| crystal | space group | system | functional | remark | result | experiment |
|---|---|---|---|---|---|---|
| Co2Tc4Ti5 | Cmcm, no. 63 | - | r2SCAN meta-GGA | - | volume 14.2 Å³ per atom | - |
| MgAl2SnAs4 | I-4 | - | r2SCAN meta-GGA | - | shear elastic modulus 34 GPa; elastic modulus (E) 87 GPa | - |
| Cs2NaAl2AsSe3 | Pnma | - | r2SCAN+rVV10 | - | ρ_calc 3.94 g/cm^3; energy relative to competing phases 43 meV per atom; cohesive energy 3.54 eV per atom | - |
| IrPRh | P4/nmm, no. 129 | (1 1 1) surface | r2SCAN meta-GGA | - | electron work function 5.02 eV | - |
| InO2Rb | R-3m, no. 166 | - | HSE06 hybrid DFT | - | computed VBM–CBM gap 3.63 eV | - |
| GeMn3Sc2 | Ama2, no. 40 | - | r2SCAN meta-GGA | - | magnetic moment per atom 0.00 μB per atom | - |
| LaY5HgN6 | P4/nmm | - | r2SCAN meta-GGA | - | volume 16.5 Å³ per atom | - |
| LiCaYMoO6 | Pc | (10-1) surface | r2SCAN meta-GGA | - | E_surf 1.00 J/m^2 | - |
| ZnBe3Se4 | I-42m | - | HSE06 hybrid DFT | - | computed VBM–CBM gap 3.52 eV | - |
| CoPdSn2Te2 | P21/c | - | r2SCAN meta-GGA | - | ρ_calc 8.23 g/cm^3; energy relative to competing phases 66 meV per atom; cohesive energy 3.57 eV per atom; density of states at the Fermi level 0.31 per eV per atom | - |
| TaW4 | R-3m, no. 166 | - | r2SCAN meta-GGA | - | volume 16.2 Å³ per atom | - |
| Rh2Pt8Si5 | I4/mmm | - | r2SCAN meta-GGA | - | ρ_calc 13.95 g/cm^3; energy relative to competing phases -4 meV per atom; cohesive energy 6.10 eV per atom; density of states at the Fermi level 0.23 per eV per atom | - |
| Si16Ta7W | P3_121, no. 152 | (10-12) surface | DFT (PBEsol) | - | E_surf 2.43 J/m^2 | - |
| Co7Ge4Ti4 | P-43m, no. 215 | - | r2SCAN meta-GGA | - | formation enthalpy -0.50 eV per atom | - |
| L12 InMg3 | - | - | r2SCAN meta-GGA | - | shear elastic modulus 24 GPa; elastic modulus (E) 60 GPa | - |
| Mn2Pd5Pb | C2/m | (001) surface | r2SCAN meta-GGA | on (001), next to Pd | kinetic barrier to dissociation of surface-bound H2S with the r2SCAN meta-GGA 0.26 eV; E_TS(H2S dissociation, r²SCAN) -0.01 eV; r2SCAN energy of H2S fragments coadsorbed on neighboring sites -0.73 eV | - |
| AlBiO3 | Pmc2_1, no. 26 | (1 1 0) surface | r2SCAN meta-GGA | - | ionization energy 6.97 eV | - |
| AlIMgO6 | P4_2nm, no. 102 | - | HSE06 hybrid DFT | - | computed direct gap E_g^dir 3.48 eV; computed band gap with SOC 3.49 eV | - |
| NiPt3W2 | Pmmn, no. 59 | - | r2SCAN meta-GGA | - | computed VBM–CBM gap 0.00 eV | - |
| β-Ga2O3 | C2/m | - | HSE06 hybrid DFT | - | computed direct gap E_g^dir 4.17 eV; computed band gap with SOC 4.17 eV; ρ_calc 5.91 g/cm^3; energy relative to competing phases -315 meV per atom | smallest direct gap = 4.9 eV (β, ARPES), band gap = 4.6 eV (β), density = 5.88 g/cm³ (beta) |
| YSnI5 | C2/m | In on Sn's site | the study of a defect (r2SCAN+rVV10, along one configuration coordinate) | - | room-temperature linewidth of the acceptor emission band 0.40 eV; defect electron-phonon coupling strength (Huang-Rhys S) 42.1 | - |
| YSc2Ge6SbTe12 | C2/m | (13-3) surface | r2SCAN+rVV10 | - | E_surf 0.43 J/m^2 | - |
| L12 NbRh3 | - | (2 2 1) surface | r2SCAN meta-GGA | - | E_surf 2.74 J/m^2 | - |
| CsZnP | P63/mmc | (11-24) surface | r2SCAN meta-GGA | - | E_surf 0.34 J/m^2 | - |